{"formula": "Si", "sg": "Fd-3m", "case": "substitutional Ir on the Si site at the 30° Shockley partial dislocation, Burgers vector 1/6⟨112⟩, line along ⟨110⟩, glide plane (111), core structure: glide set, with its core atoms paired along the line, one defect per 15.4 Å of line", "xc": "r2SCAN", "remark": "this method missed its lab check", "defect–dislocation interaction energy, attraction counted as positive, Fermi energy 0.14 eV above the valence band edge [eV]": 0.09, "defect–dislocation interaction energy, attraction counted as positive, Fermi energy 0.73 eV above the valence band edge [eV]": 0.90}
{"formula": "hexagonal La2O3", "sg": "P-3m1", "case": "Hf on La's site next to Hf on La's site, in its lowest form at each charge", "xc": "DD-r2SCAN", "remark": "its two charges lie on unlike sites or axes; not checked against measurements", "transition level (2+/0) above Ev [eV]": 5.14}
{"formula": "polar orthorhombic HfO2", "sg": "Pca2_1", "case": "C-N pair (C_O–N_O), charge -1, at a 4-fold site of O, C1 symmetry, local vibrational mode: the only one, mainly a stretch of Hf-C", "xc": "r2SCAN", "remark": "its lab check passed, but had no case like this; may lie within the host's longitudinal optical band", "change in harmonic vibrational frequency on ¹⁵N labelling of the ¹⁴N atom of the defect [cm-1]": -4.1, "Δω_harm (¹⁶O → ¹⁸O at a nearby O site) [cm-1]": -3.2}
{"formula": "HfO2/Si(001)", "case": "Si atom (bonded to 1 O at 1.68 Å and 2 Si at 2.41 Å; 2.2 Å from the defect's centre; 0.2 Å into the Si from the interface) at an O vacancy with added 2 H (charge +2; 1.4 Å into the amorphous HfO2 from the interface) in a stack", "xc": "HSE06", "remark": "one small model of the interface; the passivant doesn't stay bonded at the defect", "q_Si (IAO, ground state) [e]": 0.56}
{"formula": "(101) surface of α-cristobalite SiO2 with 4.9 Q³ silanols/nm²", "case": "band of the O-H stretch of OH bonded to Ru and Si (one mode per cell) at the reacting site before the step O-Ru(EtCp)* + N2H4 → O-Ru(NHNH2)* + EtCpH (earlier: Ru(EtCp)(dmpd) binds at O-H and loses dmpd as Hdmpd; dmpd = 2,4-dimethylpentadienyl), 1.6 nm² cell", "xc": "PBEsol", "remark": "such values missed their lab check in r2SCAN+rVV10; another conformer than in r2SCAN+rVV10", "harmonic vibrational wavenumber ν̃ [cm-1]": 3492}
{"formula": "gallium phosphide GaP", "case": "Mg-Mg pair (Mg_Ga–Mg_Ga), charge -1, spin 1/2, about C2v symmetry", "xc": "DD-PBE0 on HSE06 geometries", "remark": "probably depends on the cell's size", "combined contribution of all gallium atoms to the net spin magnetisation [electrons]": 0.06, "combined contribution of all magnesium atoms to the net spin magnetisation [electrons]": 0.05, "combined contribution of all phosphorus atoms to the net spin magnetisation [electrons]": 0.89}
{"formula": "Ge4SeS3", "sg": "P-1", "case": "C interstitial defect (C_i), an ordered alloy", "xc": "DD-RSH-CAM", "remark": "a lower state may be missing; a charge may not be stable; this method missed its lab check", "double donor level (2+/+) above Ev [eV]": 0.37, "double donor level (2+/+) below Ec [eV]": 1.20, "donor level (+/0) above Ev [eV]": 0.44, "donor level (+/0) below Ec [eV]": 1.13}
{"formula": "tungsten silicide WSi2", "sg": "I4/mmm", "case": "bound Cl–vacancy pair, with the vacancy on the Si site,, Cl next to 5 W and 5 Si, including the vacancy's formation, Cl taken from HCl with release of H2, removed Si referred to the pure element", "xc": "r2SCAN", "remark": "not checked against measurements; vacancy energies converge slowly with the cell's size in this crystal", "solution energy without ZPE correction [eV]": 5.12, "solution energy E_sol including zero-point energy [eV]": 5.12}
{"formula": "a-GaZnO (Ga:Zn = 1:1)", "case": "Ga atom (neighbours O at 1.78, 1.82 and 1.85 Å; H at 1.66 Å; nearest metal Zn at 2.75 Å; 1.66 Å from the defect) at an O vacancy holding one H (charge +1; as H on metal; the missing O was bonded to 2 Ga and 1 Zn; nearest metals Ga at 1.8 Å, Ga at 1.9 Å, Zn at 2.6 Å, Zn at 2.9 Å and Ga at 3.3 Å)", "xc": "r2SCAN ΔSCF", "remark": "not checked against measurements; a learned potential made the glass; without the cell's charged background, about 0.2 eV higher per unit of positive charge", "Ga 2p core-level binding energy shift relative to the Ga average in the defect-free film [eV]": -0.15}
{"formula": "wurtzite AlN", "sg": "P63mc", "case": "Be on Al's site next to Si on Al's site, charge +1, spin 1/2, about Cs symmetry, nucleus: Si with 4 N at 1.77 to 1.78 Å, part of the defect, 4.97 Å from the atom with the most spin", "xc": "HSE06", "atomic spin population (Voronoi partitioning) [electrons]": 0.001, "spin-up minus spin-down p occupation in the atom's PAW sphere [electrons]": 0.001}
{"formula": "a-GaZnO (Ga:Zn = 1:2)", "case": "Zn atom (bonded to 4 O; 3.97 Å from the defect) at an O vacancy with one H 3.9 Å away (charge -1; as H on metal; the missing O was bonded to 4 Zn; the metals nearest to the vacant site are Zn at 1.6 Å, Zn at 1.8 Å, Zn at 1.9 Å, Zn at 2.1 Å and Zn at 2.9 Å)", "xc": "LAK on r2SCAN geometries", "remark": "such values missed their lab check; a learned potential made the glass; it may ionize in a larger cell; metals trap two of the electrons, and in HSE06 such forms are almost never as stable as charge +1", "C_Q(⁶⁷Zn) [MHz]": 22.8}
{"formula": "zinc telluride ZnTe", "case": "Sc incorporated on the Zn sublattice (Sc_Zn), net spin 0 μB at charge +1 and 1 μB at charge 0", "xc": "DD-r2SCAN", "remark": "such values missed their lab check", "vertical transition energy for radiative electron capture, initial charge state +1 [eV]": 0.53, "vertical optical ionization energy, electron to the conduction band, initial charge state 0 [eV]": 0.89, "vertical transition energy for radiative hole capture, initial charge state 0 [eV]": 1.60, "vertical optical ionization energy, hole to the valence band, initial charge state +1 [eV]": 1.96}
{"formula": "rutile SnO2", "sg": "P42/mnm", "case": "Al on Sn's site next to F on O's site, charge +1, spin 1/2, about Cs symmetry", "xc": "HSE06", "combined contribution of all aluminum atoms to the net spin magnetisation [electrons]": -0.01, "combined contribution of all fluorine atoms to the net spin magnetisation [electrons]": 0.00, "combined contribution of all oxygen atoms to the net spin magnetisation [electrons]": 1.02, "combined contribution of all tin atoms to the net spin magnetisation [electrons]": -0.01}
{"formula": "polar orthorhombic (Pca21) Hf0.5Zr0.5O2 with Ca on 3.12% of the cation sites, compensating vacancies on 1.56% of the O sites and uncompensated vacancies on 1.56% of the O sites", "case": "stress-free, one quasi-random Zr16Hf15CaO62 cell, single domain, axis 1 the long one and 3 along the polarization as counted from fluorite", "xc": "LDA", "remark": "not checked against measurements", "piezoelectric charge constant d33 [pm/V]": -2.6, "piezoelectric charge constant d31 [pm/V]": 0.0, "piezoelectric charge constant d32 [pm/V]": -2.2, "piezoelectric charge constant d15 [pm/V]": 0.3, "piezoelectric charge constant d24 [pm/V]": 10.1, "d33,f (clamped film, along c) [pm/V]": -3.33}
{"formula": "amorphous In-Ga oxide (In:Ga = 2:1)", "case": "Ga atom (bonded to 5 O; 3.45 Å from the defect) at an O vacancy (charge +2; the missing O was bonded to 2 In and 1 Ga; nearest metals In at 2.0 Å, In at 2.1 Å, Ga at 2.4 Å, In at 2.9 Å and Ga at 3.4 Å)", "xc": "LAK on r2SCAN geometries", "remark": "such values missed their lab check; a learned potential made the glass; includes a lasting rearrangement of the glass", "quadrupole interaction constant C_Q of the ⁷¹Ga nucleus [MHz]": -9.7}
{"formula": "6-coordinate surface site on α-AlF3(01-12)", "case": "reaction Al(acnac)2* + F* + Hacnac(g) → Al(acnac)3* + HF(g) (acnac = 4-iminopent-2-en-2-olate) at a top Al atom (originally bonded to 6 F), 1.92 nm² cell", "xc": "HSE06-D3(BJ)//r2SCAN+rVV10", "remark": "not checked against measurements; a state may be metastable; crowded by its periodic images", "reaction energy of the ligand's uptake [eV]": 1.94}
{"formula": "isolated Au adatom on Mg(0001)", "xc": "r2SCAN+rVV10", "shortest interatomic distance to Mg at the equilibrium adsorption site (lowest in energy) [Å]": 2.58, "adsorption height at the most stable site, measured from the clean surface's topmost atom [Å]": 1.60, "adatom spin moment magnitude (Hirshfeld) at the preferred adsorption site [Bohr magnetons]": 0.00, "E_hcp − E_fcc [eV]": -0.014}
{"formula": "reaction Ru(MeCp)2* → Ru(cyclo[C(CH2)CHCHCHCH])(MeCp)* + H* on Ru(0001) precovered with 7.5 CO per nm²", "case": "1.59 nm² cell", "xc": "harmonic transition-state theory on rev-vdW-DF2", "remark": "this method missed its lab check on clean surfaces' barriers; any barrier to entering the layer is left out; may be too fast, as any rise to the separated fragments isn't counted", "log10 of the reactive uptake coefficient at 300 °C, excluding site blocking by the layer": 0.0}
{"formula": "gaseous TaO(NH2)", "case": "name: amidooxotantalum", "xc": "G0W0@ωB97X-D3(BJ)//ωB97X-D3(BJ)", "remark": "not checked against measurements; spin-contaminated", "ionisation energy of occupied level 1, counted from the highest, degenerate levels grouped [eV]": 7.3, "ionisation energy of occupied level 2, counted from the highest, degenerate levels grouped [eV]": 11.1, "ionisation energy of occupied level 3, counted from the highest, degenerate levels grouped [eV]": 12.2, "ionisation energy of occupied level 4, counted from the highest, degenerate levels grouped [eV]": 12.4, "ionisation energy of occupied level 5, counted from the highest, degenerate levels grouped [eV]": 14.7, "ionisation energy of occupied level 6, counted from the highest, degenerate levels grouped [eV]": 17.5}
{"formula": "isolated Al adatom at an Mg-alloyed A-type step edge on Al(111) (Mg in alternate edge sites)", "xc": "r2SCAN+rVV10", "remark": "this method missed its lab check on metal adatoms; the added element's arrangement is assumed; one such structure, met by chance", "E_ads (free-atom reference) after it has entered or rearranged the surface [eV]": -3.591}
{"formula": "InN", "sg": "P63mc", "case": "wurtzite structure, in tension along [0001], other stresses relaxed", "xc": "r2SCAN", "remark": "not checked against measurements", "critical engineering strain εc at peak tensile stress [%]": 16.3}
{"formula": "gaseous Ir(OMe)", "case": "name: methoxoiridium", "xc": "binary-encounter-Bethe (BEB) theory on G0W0 levels//ωB97X-D3(BJ)", "remark": "not checked against measurements", "electron collisional ionisation rate coefficient in a Maxwellian plasma with kT_e = 2 eV [m³/s]": 8e-16, "electron collisional ionisation rate coefficient in a Maxwellian plasma with kT_e = 3 eV [m³/s]": 4.9e-15, "electron collisional ionisation rate coefficient in a Maxwellian plasma with kT_e = 5 eV [m³/s]": 2.5e-14, "electron collisional ionisation rate coefficient in a Maxwellian plasma with kT_e = 10 eV [m³/s]": 1e-13}
{"formula": "decomposition of SiCl3CH3* into SiCl2CH3* and Cl* over the Mo/Si-terminated (110) facet of MoSi2 in its tetragonal phase", "xc": "rev-vdW-DF2", "remark": "this method missed its lab check; the saddle has no imaginary mode on a rigid slab", "activation barrier relative to the adsorbed reactant [eV]": 0.42, "transition-state energy referenced to the vapor-phase reactant [eV]": -1.29}
{"formula": "the aqueous cleavage of the Si-O bond of Si(OSiH3)3-OH (a cluster model of SiO2) by water (helped by H2PO4⁻)", "case": "3 further explicit waters, etchant at 1 mol/L, associative path", "xc": "B3LYP-D4/C-PCM", "remark": "this method missed its lab check", "ΔG(lower → upper point) at T = 25 °C using the barrier-determining pair from ωB97M-V [kJ mol⁻¹]": 61.3}